Sc₂C (space group P3̄m1), point defect Nb_Sc, 1 in 18; DFT (PBEsol); substitution energy E_sub 0.2 eV
CrB-type YSi (space group Cmcm), point defect Sn_Si, 1 in 16; hybrid DFT (HSE06) (remark: doubtful: it includes the strain energy of another functional's geometry); substitution energy E_sub 0.5 eV
Ga4SnSb2Te (space group I-42m), I substituting for Te, 1 in 4; PET-MAD-S 1.6 (machine-learned potential); substitution energy E_sub 0.8 eV
Zr₂PdS₄ (space group I4₁/amd), point defect Se_S, 1 in 16; DFT (r2SCAN); substitution energy E_sub 0.5 eV
Sb₂SeTe₂ (space group P1̄), point defect Br_Se (6-fold site), 1 in 6; HSE06+D3(BJ) (remark: doubtful: it includes the strain energy of another functional's geometry); substitution energy E_sub 0.2 eV
BaPd6Sb4 (space group P-6m2), Cd substituting for Sb (9-fold site), 1 in 12; DFT (r2SCAN); substitution energy E_sub 0.4 eV
Cu2Ga2S3Te (space group C2), Zn substituting for Ga, 1 in 8; DFT (r2SCAN); substitution energy E_sub 0.2 eV
Hf₅TaC₄N₂ (space group P3̄m1), point defect Na_Hf (site 3 of 3), 1 in 15; DFT (r2SCAN); substitution energy E_sub 3.4 eV
Cu3Au-type VIr₃, point defect Pd_V, 1 in 8; DFT (r2SCAN); substitution energy E_sub 2.8 eV
SrAu₂Ga (space group P6₃/mmc), point defect Pt_Au, 1 in 16; MACE-MPA-0 (machine-learned potential); substitution energy E_sub -0.5 eV
WMoSe₂Te₂ (space group P3̄m1), point defect Br_Te (site 2 of 2), 1 in 16; rVV10; substitution energy E_sub -0.2 eV
Hf₃S₄Te₂ (space group P3m1), point defect Zr_Hf (site 2 of 3), 1 in 12; HSE06+D3(BJ); substitution energy E_sub 0.0 eV
In₃AsSb₂ (space group P4̄m2), point defect Sn_In (site 3 of 4), 1 in 12; DFT (PBEsol) (remark: doubtful); substitution energy E_sub 0.5 eV
Pd₃Bi₂MnO₈ (space group P1̄), point defect Sb_Bi, 1 in 4; TM (remark: doubtful: it includes the strain energy of another functional's geometry); substitution energy E_sub 0.2 eV
LaRh₆Sn₄ (space group P6̄m2), point defect In_Sn (9-fold site), 1 in 12; DFT (r2SCAN); substitution energy E_sub 0.8 eV
cubic La₂O₃ (space group Ia3̄), point defect Na_La (site 1 of 2), 1 in 16; DFT (PBEsol); substitution energy E_sub 8.6 eV
purple plague (AuAl₂), point defect Mg_Al, 1 in 32; hybrid DFT (HSE06) (remark: doubtful); substitution energy E_sub 0.1 eV
La₂Rh₃ZnP₄ (space group P4̄m2), point defect Mg_Zn, 1 in 4; PET-MAD-S 1.6 (machine-learned potential); substitution energy E_sub -0.6 eV
Bi₂WO₆ (space group Aea2), point defect Mo_W, 1 in 4; BLYP (remark: doubtful: it includes the strain energy of another functional's geometry); substitution energy E_sub 0.6 eV
SrWO4 (space group C2/c), Rh substituting for W, 1 in 4; optB88-vdW (remark: doubtful: it includes the strain energy of another functional's geometry); substitution energy E_sub 8.7 eV
CaPb₄S₅ (space group I4/m), point defect Sb_Pb, 1 in 12; DFT (PBEsol); substitution energy E_sub 1.4 eV
BaCaGeS₄ (space group P2₁/m), point defect N_S (site 1 of 3), 1 in 16; DFT (PBEsol); substitution energy E_sub 3.3 eV
Nb₄N₅ (space group I4/m), point defect In_Nb, 1 in 16; DFT (r2SCAN); substitution energy E_sub 4.4 eV
Co₂AlSi₂ (space group P3̄m1), point defect Sn_Al, 1 in 9; DFT (PBEsol); substitution energy E_sub 2.0 eV